Simulation summary

According to ωB97M-V/SMD//B3LYP-D4, the aqueous cleavage of the Si-Ge bond of SiH(SiH3)2-GeH3 (a cluster model of SiGe) by HF2⁻ (3 further explicit waters, etchant at 1 mol/L, associative path) (remark: this method missed its lab check; a lower path may exist; ωB97M-V's barriers for Ge and SiGe are far above those from measured etch rates) has a ΔG‡ at 25 °C (maximum rise in G from the reactants or any prior minimum) of 111.6 kJ/mol, a lg(k/s⁻¹) per bond from Eyring theory at 25 °C and c(etchant) = 1 mol/L of -6.8 and a common logarithm of the per-bond second-order rate constant k2 in L mol⁻¹ s⁻¹ (Eyring theory, 25 °C, infinite dilution) of -6.8.

At the ωB97M-V/C-PCM//B3LYP-D4 level, the cleavage of the Si–N bond of the silicon nitride cluster model Si(NH2)3-N(SiH3)2 by H2SO4 in aqueous solution (with 3 extra waters treated explicitly, 1 mol L⁻¹ preassembled etchant, via an associative path other than the lowest path identified) (remark: this method missed its lab check; ωB97M-V's Si-N barriers are far below those from measured etch rates) shows a ΔG‡ at 25 °C (maximum rise in G from the reactants or any prior minimum) of 87.0 kJ/mol.

According to ωB97M-V/SMD//B3LYP-D4, the aqueous cleavage of the Si-O bond of SiF2-O in the ring SiF2O(SiH2O)3 (a cluster model of SiO2) by HF (3 further explicit waters, etchant at 1 mol/L, associative path) (remark: this method missed its lab check) has a ΔG‡ at 25 °C (maximum rise in G from the reactants or any prior minimum) of 42.1 kJ/mol, a lg(k/s⁻¹) per bond from Eyring theory at 25 °C and c(etchant) = 1 mol/L of 5.4 and a common logarithm of the per-bond second-order rate constant k2 in L mol⁻¹ s⁻¹ (Eyring theory, 25 °C, infinite dilution) of 5.4.

According to PBE0-D3(BJ)/SMD//B3LYP-D4, HCl attack on an Al(OH)2(H2O)-NHAl(OH)2(H2O) cluster representing AlN with Al–N bond rupture in aqueous medium (reactants plus 3 explicit H2O, preformed etchant complex conc. 1 M, incoming group attaches to the metal first) (remark: this method missed its lab check; the metal has fewer neighbors than in many solids, so may react far more easily than its film; the metal may hold too few waters; ωB97M-V's barriers on metals are below measured ones; forms with a further bridge, which can be much lower, were left out) has a ΔG‡ at 25 °C (maximum rise in G from the reactants or any prior minimum) of 51.3 kJ/mol and a log₁₀(k_TST/s⁻¹) per bond (25 °C, [preassociated etchant] = 1 M) of 3.8.

At the r2SCAN-D4/SMD//B3LYP-D4 level, B–O cleavage of [B(OH)2F-OSiH3]⁻(aq) by OH⁻(aq) (borosilicate glass cluster model) (explicit solvation by 3 extra waters, 1 molar etchant, dissociative channel) (remark: this method missed its lab check; continuum solvation is poor at so high a charge) shows a ΔG‡ at 25 °C (maximum rise in G from the reactants or any prior minimum) of 63.8 kJ/mol and a lg(k/s⁻¹) per bond from Eyring theory at 25 °C and c(etchant) = 1 mol/L of 1.6.

At the r2SCAN-D4/SMD//B3LYP-D4 level, the aqueous cleavage of the In-N bond of In(OH)F(H2O)-NHIn(OH)2(H2O) (a cluster model of InN) by HCl (3 further explicit waters, etchant at 1 mol/L, its parts already together, a path on which the metal first binds the new group) (remark: this method missed its lab check; the metal has fewer neighbors than in many solids, so may react far more easily than its film; the metal may hold too few waters; ωB97M-V's barriers on metals are below measured ones; forms with a further bridge, which can be much lower, were left out) shows a ΔG‡ at 25 °C (maximum rise in G from the reactants or any prior minimum) of 68.6 kJ/mol and a log₁₀(k_TST/s⁻¹) per bond (25 °C, [preassociated etchant] = 1 M) of 0.8.

According to PBE0-D3(BJ)/SMD//B3LYP-D4, Si–N bond cleavage by aqueous HF2⁻ in the silicon nitride cluster model Si(NH2)2F-NHSiH3 (associative pathway, second alternative to the lowest one located, 3 additional explicit waters, etchant concentration 1 mol/L) (remark: this method missed its lab check; ωB97M-V's Si-N barriers are far below those from measured etch rates) has a ΔG‡ at 25 °C (maximum rise in G from the reactants or any prior minimum) of 57.4 kJ/mol.

According to LC-ωPBE-D3(BJ)/SMD//B3LYP-D4, the aqueous cleavage of the Si-O bond of SiH2(OH)-OSiH3 (a cluster model of hydrogen silsesquioxane) by OH⁻ (3 further explicit waters, etchant at 1 mol/L, associative path) (remark: this method missed its lab check) has a ΔG‡ at 25 °C (maximum rise in G from the reactants or any prior minimum) of 49.8 kJ/mol and a lg(k/s⁻¹) per bond from Eyring theory at 25 °C and c(etchant) = 1 mol/L of 4.1.

According to LC-ωPBE-D3(BJ)/SMD//B3LYP-D4, the aqueous cleavage of the Ge-Ge bond of GeH(OH)2-GeH3 (a cluster model of germanium) by HF (3 further explicit waters, etchant at 1 mol/L, an alternative to the lowest path found, direct path with no adduct) (remark: this method missed its lab check; ωB97M-V's barriers for Ge and SiGe are far above those from measured etch rates) has a ΔG‡ at 25 °C (maximum rise in G from the reactants or any prior minimum) of 160.8 kJ/mol.

According to ωB97M-V/C-PCM//B3LYP-D4, Si–O bond cleavage by H3PO4 in the low-k organosilicate cluster model Si(CH3)(OH)2-OH in aqueous solution (associative alternative to the lowest reaction path identified, at 1 M etchant with 3 more explicit waters) (remark: this method missed its lab check) has a ΔG‡ at 25 °C (maximum rise in G from the reactants or any prior minimum) of 87.4 kJ/mol.

According to LC-ωPBE-D3(BJ)/SMD//B3LYP-D4, the aqueous oxidation of the Si-H bond of Si(SiH3)3-H (a cluster model of silicon) by H2O2 (3 further explicit waters, etchant at 1 mol/L, an alternative to the lowest path found, one-step oxidation) (remark: this method missed its lab check; a closed shell was kept, though an open one is lower) has a ΔG‡ at 25 °C (maximum rise in G from the reactants or any prior minimum) of 205.0 kJ/mol.

At the ωB97M-V/C-PCM//B3LYP-D4 level, the aqueous cleavage of the Sn-O bond of Sn(OH)3-OIn(OH)2(H2O) (a cluster model of an oxide of In, Ga, Zn or Sn, such as IGZO or ITO) by H3PO4 (3 additional explicit water molecules, 1 M etchant, alternative to the lowest pathway found, incoming group binds to the metal first) (remark: this method missed its lab check; the metal has fewer neighbors than in many solids, so may react far more easily than its film; the metal may hold too few waters; ωB97M-V's barriers on metals are below measured ones; forms with a further bridge, which can be much lower, were left out) shows a ΔG‡ at 25 °C (maximum rise in G from the reactants or any prior minimum) of 94.8 kJ/mol.

At the ωB97M-V/SMD//B3LYP-D4 level, the Y-O bond-breaking step in wet etching of Y2O3 (modeled by the Y(OH)F(H2O)-OY(OH)2(H2O) cluster) by liquid water (hydrolyzed in pure water, 3 more waters included explicitly) (remark: this method missed its lab check; the metal has fewer neighbors than in many solids, so may react far more easily than its film; the metal may hold too few waters; ωB97M-V's barriers on metals are below measured ones; forms with a further bridge, which can be much lower, were left out) shows a ΔG‡ at 25 °C (maximum rise in G from the reactants or any prior minimum) of 48.0 kJ/mol and a log10 of the reaction rate per bond in 1/s from the Eyring equation for pure water at 25 °C of 4.4.

At the DLPNO-CCSD(T)/CBS//B3LYP-D4 plus ωB97M-V/SMD solvation level, Si–C bond cleavage by HF in the low-k organosilicate cluster model Si(OH)2F-CH3 in aqueous solution (plus 3 explicit H2O, etchant conc. 1 M, proceeding associatively) (remark: this method missed its lab check) shows a ΔG‡ at 25 °C (maximum rise in G from the reactants or any prior minimum) of 159.6 kJ/mol and a lg(k/s⁻¹) per bond from Eyring theory at 25 °C and c(etchant) = 1 mol/L of -15.2.

At the LC-ωPBE-D3(BJ)/SMD//B3LYP-D4 level, the cleavage of the Si–N bond in the silicon nitride model cluster Si(OH)3-NHSiH3 by aqueous OH⁻ in the presence of N(CH3)4⁺ (3 additional explicit water molecules, 1 M preassociated etchant, associative pathway) (remark: this method missed its lab check; ωB97M-V's Si-N barriers are far below those from measured etch rates) shows a ΔG‡ at 25 °C (maximum rise in G from the reactants or any prior minimum) of 58.3 kJ/mol and a log₁₀(k_TST/s⁻¹) per bond (25 °C, [preassociated etchant] = 1 M) of 2.6.

According to PBE0-D3(BJ)/SMD//B3LYP-D4, the aqueous cleavage of the Si-N bond of Si(OH)F2-NHSiH3 (a cluster model of silicon nitride) by HF with H3O⁺ (3 further explicit waters, etchant at 1 mol/L, its parts already together, an alternative to the lowest path found, associative path) (remark: this method missed its lab check; rough, as a constrained structure stands in for a saddle; ωB97M-V's Si-N barriers are far below those from measured etch rates) has a ΔG‡ at 25 °C (maximum rise in G from the reactants or any prior minimum) of 54.1 kJ/mol.